First-principles data

With DFT (r2SCAN), we obtain for hexagonal Ba₂SrH₆ in P6̄2m a net magnetic moment of 0.00 μB per atom.
Calculations on orthorhombic LiBa₂LuSi₂ in Pccm with r²SCAN+rVV10 yield a net magnetic moment of 0.00 μB per atom.